Computed values

crystal & space group & system & functional & remark & ¹⁷⁷Hf Fermi contact hyperfine interaction [MHz] & ¹⁷⁷Hf dipolar HFC A$_{dip}$ (A∥ = A$_{iso}$ + 2A_dip) [MHz] \\
\hline
monoclinic HfO2 & P21/c & In on Hf's site next to La on Hf's site, charge -1, spin 1/2, about C1 symmetry, nucleus: Hf with 7 O at 2.03 to 2.31 Å, 2.16 Å from the atom with the most spin & PBEsol on HSE06 geometries & this charge is never the stable one; the isotropic part lacks core polarization & -3.87 & 1.91 \\